DFT results

When AlSb (F-43m) with Be on 3.12% of the Al sites (5.4×10²⁰ cm⁻³) (periodic array of neutral dopants, at the undoped r2SCAN+rVV10 lattice, no spin-orbit coupling) is calculated with LAK on r²SCAN geometries (remark: not checked against measurements), the valence band maximum relative to the Fermi level is 0.179 eV and the CBM position above E_F is 1.802 eV. We ran HSE06 on r²SCAN geometries on diamond-cubic Ge (Fd-3m) with 3.12% of its atoms replaced by Cd (1.4×10²¹ cm⁻³) (non-SOC calculation, ordered array of neutral impurities, host at its undoped r2SCAN lattice constants, conduction band edge defined at L) (remark: not checked against measurements) and found that its hole Fermi energy (E_v − E_F) with the acceptors replaced by host atoms and their holes compensated by jellium is 0.741 eV. We ran DFT (r2SCAN) on Zn-doped BAs (F-43m, 5.7×10²⁰ cm⁻³, 1.56% of B sites substituted) (neutral dopants arranged periodically, fixed undoped r2SCAN cell, without spin-orbit interaction) (remark: not checked against measurements) and found that its hole Fermi energy E_v − E_F of the undoped host at equal hole density in the rigid-band approximation is 0.252 eV and its DOS(E_F) of the pristine host under equivalent rigid-band hole doping is 3.5e+21 per eV per cm³. We ran DFT (r2SCAN) on Ge-doped AlSb (F-43m, 5.4×10²⁰ cm⁻³, 3.12% of Sb sites substituted) (periodic dopant array, charge state q = 0, cell fixed to the undoped r2SCAN+rVV10 lattice, no SOC) (remark: not checked against measurements) and found that its hole Fermi energy (E_v − E_F) with the acceptors replaced by host atoms and their holes compensated by jellium is 0.174 eV. When γ-InSe (R3m) doped with Cd on 6.25% of the In sites (1.1×10²¹ cm⁻³) (bulk, neutral dopants in a periodic supercell, site with 3 Se and 1 In neighbors below the layer midplane (along z), pristine r2SCAN+rVV10 lattice constants, 3m site symmetry, SOC neglected) is calculated with TASK on r²SCAN+rVV10 geometries (remark: not checked against measurements; another form is close in energy, and other methods may prefer it), the valence band maximum relative to the Fermi level is 0.357 eV and the CBM position above E_F is 1.750 eV. When P-4m2 GaAlAs₂ with 6.8×10²⁰ Si atoms/cm³ occupying 3.12% of the As positions (ordered alloy, periodic dopants in charge state q = 0, undoped lattice parameters from r2SCAN, w/o SOC) is calculated with DFT (r2SCAN) (remark: not checked against measurements), the hole Fermi energy E_v − E_F of the undoped host at equal hole density in the rigid-band approximation is 0.186 eV and the DOS(E_F) of the pristine host under equivalent rigid-band hole doping is 5.9e+21 per eV per cm³. When SiGe (F-43m) with Be on 6.25% of the Ge sites (1.5×10²¹ cm⁻³) (ordered alloy, periodic array of neutral dopants, at the undoped r2SCAN lattice, no spin-orbit coupling) is calculated with LAK on r²SCAN geometries (remark: not checked against measurements; the Fermi level is uncertain), the valence band maximum relative to the Fermi level is 0.686 eV and the CBM position above E_F is 1.667 eV. When P-4m2 Si₃Ge with 3.8×10²⁰ B atoms/cm³ occupying 1.04% of the Si positions (ordered alloy, periodic array of neutral dopants, site next to 4 Si, undoped r2SCAN lattice, site symmetry -42m, no SOC) is calculated with DFT (r2SCAN) (remark: not checked against measurements; another form is close in energy, and other methods may prefer it), the valence band maximum relative to the Fermi level is 0.186 eV and the CBM position above E_F is 0.711 eV. When InAlP₂ (P-4m2) with 1.56% of the P sites occupied by C (3.4×10²⁰ cm⁻³) (ordered alloy, periodic dopants in charge state q = 0, undoped lattice parameters from r2SCAN, w/o SOC) is calculated with LAK on r²SCAN geometries (remark: not checked against measurements), the valence band maximum relative to the Fermi level is 0.137 eV and the CBM position above E_F is 2.451 eV. When GaP (F-43m) with Cd on 1.56% of the Ga sites (3.9×10²⁰ cm⁻³) (periodic array of neutral dopants, at the undoped r2SCAN lattice, no spin-orbit coupling) is calculated with LAK on r²SCAN geometries (remark: not checked against measurements), the hole Fermi energy (E_v − E_F) with the acceptors replaced by host atoms and their holes compensated by jellium is 0.131 eV. When crystalline AlSb (F-43m) containing 6.25 Cd_Al impurities per hundred Al sites (1.1×10²¹ cm⁻³) (periodic dopant array, charge state q = 0, cell fixed to the undoped r2SCAN+rVV10 lattice, no SOC) is calculated with DFT (r2SCAN) (remark: not checked against measurements), the hole Fermi energy (E_v − E_F) with the acceptors replaced by host atoms and their holes compensated by jellium is 0.271 eV. We ran DFT (r2SCAN) on ZnTe (F-43m) with Na on 6.25% of the Zn sites (1.1×10²¹ cm⁻³) (periodic array of neutral dopants, at the undoped r2SCAN+rVV10 lattice, no spin-orbit coupling) (remark: not checked against measurements) and found that its hole Fermi energy (E_v − E_F) with the acceptors replaced by host atoms and their holes compensated by jellium is 0.250 eV.